First-principles data

r2SCAN+D4 predicts that ScOI (scandium oxyiodide) in P4/nmm, no. 129 has a smallest energy separation to the next band among states near the valence band maximum of 0.00 eV, a mh* along the lightest direction of 0.40 m_e, an effective hole mass mh* along the direction of largest mass of 9.21 m_e, a separation ΔE between the top valence band and the next lower band at the hole band edge of 0.13 eV and a hole effective mass averaged in the layer plane of 0.40 m_e.